IrO₂(100) grown on SrTiO₃(110) by r2SCAN+rVV10 => d_min (film–substrate) 1.84 angstrom, dipole-induced potential shift at the interface 1.39 eV
Ni(110) grown on tetragonal GeO₂(100) by r2SCAN+rVV10 => d_min (film–substrate) 1.89 angstrom, dipole-induced potential shift at the interface -2.29 eV
GaP(110) grown on cubic C(110), lattice match 3 by r2SCAN+rVV10 => d_min (film–substrate) 1.84 angstrom
Nb(110) grown on BAs(110) by r2SCAN+rVV10 => d_min (film–substrate) 2.37 angstrom, dipole-induced potential shift at the interface -0.143 eV
Mo₂N(001) grown on FeGa₃(001) by r2SCAN+rVV10 => d_min (film–substrate) 2.04 angstrom, dipole-induced potential shift at the interface -0.271 eV
Cu(100) grown on Ca₂Nb₂O₇(110) by r2SCAN+rVV10 => d_min (film–substrate) 1.97 angstrom, dipole-induced potential shift at the interface 0.690 eV
Al(110) grown on MgAl₂O₄(110) by r2SCAN+rVV10 => d_min (film–substrate) 1.75 angstrom, dipole-induced potential shift at the interface 0.620 eV
tetragonal MoO₂(101) grown on TeO₂(100) by r2SCAN+rVV10 => d_min (film–substrate) 1.70 angstrom, dipole-induced potential shift at the interface -0.287 eV